We ran HSE06 (relaxed in HSE06) on an O vacancy holding two H in amorphous In-Ga-Zn oxide (In:Ga:Zn = 2:3:1) (remark: a learned potential made the glass; not checked against measurements; in r2SCAN it would probably ionise first at some sites; a larger cell would probably lower r2SCAN's barrier at some sites) and found that its standard deviation over sites of the lowest single-hop barrier (charge 0, from two H on metals to H2) is 0.23 eV.
We ran HISS on the V_O-2H complex in a-InGaZnO with In:Ga:Zn = 3:1:1 (remark: a learned potential made the glass; not checked against measurements; a larger cell would probably lower r2SCAN's barrier at most sites) and found that its standard deviation over sites of the lowest single-hop barrier (charge 0, from two H on metals to H2) is 0.26 eV.
We ran hybrid DFT (HSE06) on oxygen vacancy in amorphous In–Ga–Zn–O (In:Ga:Zn = 2:1:1) (remark: a learned potential made the glass; not checked against measurements) and found that its standard deviation over sites of the lowest single-hop barrier (charge +2, the vacancy moves) is 0.27 eV.
When oxygen vacancy in amorphous In–Ga–O (In:Ga = 1:2) is calculated with HISS (remark: a learned potential made the glass; not checked against measurements), the standard deviation over sites of the lowest single-hop barrier (charge +2, the vacancy moves) is 0.57 eV.
When an O vacancy holding two H in amorphous In-Zn oxide (In:Zn = 5:1) is calculated with HSE06 (relaxed in HSE06) (remark: a learned potential made the glass; not checked against measurements), the standard deviation over sites of the lowest single-hop barrier (charge 0, H moves among the metals) is 0.22 eV.
When an O vacancy in amorphous InGaZnO4 of low density (4.75 g/cm³) is calculated with DFT (r2SCAN) (remark: a learned potential made the glass; not checked against measurements), the standard deviation over sites of the lowest single-hop barrier (charge +2, the vacancy moves) is 0.34 eV.
We ran hybrid DFT (HSE06) on an O vacancy holding two H in amorphous In-Zn oxide (In:Zn = 1:3) (remark: a learned potential made the glass; not checked against measurements; in r2SCAN it would probably ionise first at some sites; a larger cell would probably lower r2SCAN's barrier at some sites) and found that its standard deviation over sites of the lowest single-hop barrier (charge 0, from two H on metals to one H on metal and a hydroxyl) is 0.32 eV.
When the V_O-2H complex in a-InGaZnO with In:Ga:Zn = 2:1:2 is calculated with HSE06 (relaxed in HSE06) (remark: a learned potential made the glass; not checked against measurements), the standard deviation over sites of the lowest single-hop barrier (charge 0, H moves among the metals) is 0.16 eV.
We ran HSE06 (relaxed in HSE06) on hydrogen interstitial (H_i) in amorphous In-Zn oxide with In:Zn = 1:5 (remark: a learned potential made the glass; not checked against measurements) and found that its standard deviation over sites of the lowest single-hop barrier (charge +1, the proton moves to another O) is 0.22 eV.
We ran HISS on the V_O-2H complex in a-InGaZnO with In:Ga:Zn = 1:1:4 (remark: a learned potential made the glass; not checked against measurements) and found that its standard deviation over sites of the lowest single-hop barrier (charge 0, from two H on metals to one H on metal and a hydroxyl) is 0.28 eV and its standard deviation over sites of the lowest single-hop barrier (charge 0, H moves among the metals) is 0.51 eV.
We ran HSE06 (relaxed in HSE06) on an O vacancy holding two H in amorphous In-Zn oxide (In:Zn = 2:1) (remark: a learned potential made the glass; not checked against measurements; in r2SCAN it would probably ionise first at some sites) and found that its standard deviation over sites of the lowest single-hop barrier (charge 0, H moves among the metals) is 0.50 eV.
When the V_O-2H complex in a-InGaZnO with In:Ga:Zn = 3:2:1 is calculated with hybrid DFT (HSE06) (remark: a learned potential made the glass; not checked against measurements; in r2SCAN it would probably ionise first at some sites; a larger cell would probably lower r2SCAN's barrier at some sites), the standard deviation over sites of the lowest single-hop barrier (charge 0, from two H on metals to H2) is 0.22 eV.
We ran hybrid DFT (HSE06) on H_O (one H on an O site) in amorphous In-Ga-Zn oxide with In:Ga:Zn = 5:1:3 (remark: a learned potential made the glass; not checked against measurements; in r2SCAN it would probably ionise first at some sites) and found that its standard deviation over sites of the lowest single-hop barrier (charge +1, H moves among the metals) is 0.82 eV and its standard deviation over sites of the lowest single-hop barrier (charge +1, from H on metal to a hydroxyl) is 0.28 eV.
We ran DD-PBE0 on the V_O-2H complex in a-InGaZnO with In:Ga:Zn = 10:1:1 (remark: a learned potential made the glass; not checked against measurements; in r2SCAN it would probably ionise first at some sites) and found that its standard deviation over sites of the lowest single-hop barrier (charge 0, H moves among the metals) is 0.30 eV.
We ran hybrid DFT (HSE06) on H_O (one H on an O site) in amorphous In-Ga-Zn oxide with In:Ga:Zn = 4:1:1 (remark: a learned potential made the glass; not checked against measurements; in r2SCAN it would probably ionise first at some sites) and found that its standard deviation over sites of the lowest single-hop barrier (charge +1, from H on metal to a hydroxyl) is 0.27 eV and its standard deviation over sites of the lowest single-hop barrier (charge +1, H moves among the metals) is 0.72 eV.
We ran HSE06 (relaxed in HSE06) on hydrogen interstitial (H_i) in amorphous Ga-Zn oxide with Ga:Zn = 1:2 (remark: a learned potential made the glass; not checked against measurements) and found that its standard deviation over sites of the lowest single-hop barrier (charge +1, the proton moves to another O) is 0.21 eV.
When hydrogen interstitial (H_i) in amorphous In-Ga oxide with In:Ga = 2:1 is calculated with HSE06 (relaxed in HSE06) (remark: a learned potential made the glass; not checked against measurements), the standard deviation over sites of the lowest single-hop barrier (charge +1, the proton moves to another O) is 0.27 eV.
We ran hybrid DFT (HSE06) on an O vacancy holding one H in amorphous In-Ga-Zn oxide (In:Ga:Zn = 4:2:3) (remark: a learned potential made the glass; not checked against measurements; in r2SCAN it would probably ionise first at some sites) and found that its standard deviation over sites of the lowest single-hop barrier (charge +1, from H on metal to a hydroxyl) is 0.22 eV and its standard deviation over sites of the lowest single-hop barrier (charge +1, H moves among the metals) is 0.57 eV.
We ran hybrid DFT (HSE06) on H interstitial in 1:3:2 (In:Ga:Zn) amorphous In-Ga-Zn oxide (remark: a learned potential made the glass; not checked against measurements; in r2SCAN it would probably ionise first at some sites; a larger cell would probably lower r2SCAN's barrier at some sites) and found that its standard deviation over sites of the lowest single-hop barrier (charge -1, from H on metal to a hydroxyl) is 0.32 eV.
When H interstitial in 2:2:1 (In:Ga:Zn) amorphous In-Ga-Zn oxide is calculated with DD-PBE0 (remark: a learned potential made the glass; not checked against measurements), the standard deviation over sites of the lowest single-hop barrier (charge +1, the proton moves to another O) is 0.21 eV.
When the V_O+H complex in a-InZnO with In:Zn = 1:2 is calculated with DD-PBE0 (remark: a learned potential made the glass; not checked against measurements; in r2SCAN it would probably ionise first at some sites), the standard deviation over sites of the lowest single-hop barrier (charge +1, from H on metal to a hydroxyl) is 0.47 eV and the standard deviation over sites of the lowest single-hop barrier (charge +1, H moves among the metals) is 0.70 eV.
We ran DD-PBE0 on an O vacancy holding two H in amorphous Ga-Zn oxide (Ga:Zn = 5:1) (remark: a learned potential made the glass; not checked against measurements) and found that its standard deviation over sites of the lowest single-hop barrier (charge 0, H moves among the metals) is 0.28 eV, its standard deviation over sites of the lowest single-hop barrier (charge 0, from two H on metals to one H on metal and a hydroxyl) is 0.29 eV and its standard deviation over sites of the lowest single-hop barrier (charge 0, from two H on metals to H2) is 0.28 eV.
When an O vacancy holding two H in amorphous In₂O₃ is calculated with DD-PBE0 (remark: a learned potential made the glass; not checked against measurements; in r2SCAN it would probably ionise first at some sites), the standard deviation over sites of the lowest single-hop barrier (charge 0, from two H on metals to one H on metal and a hydroxyl) is 0.20 eV and the standard deviation over sites of the lowest single-hop barrier (charge 0, H moves among the metals) is 0.46 eV.
We ran DFT (r2SCAN) on an O vacancy in amorphous In-Ga-Zn oxide (In:Ga:Zn = 1:3:6) (remark: a learned potential made the glass; not checked against measurements) and found that its standard deviation over sites of the lowest single-hop barrier (charge +2, the vacancy moves) is 0.26 eV.